[r²SCAN] NaLaZr₂O₆ (space group I4̄2m) (remark: doubtful): formation energy from the elements = -3.50 eV per atom
[HSE] GeBi₂Te₄, nanosheet, in-plane strain εxx = εyy = +1%: theoretical width of the largest electronic gap close to EF = 0.607 eV, theoretical energy gap between occupied and unoccupied states = 0.607 eV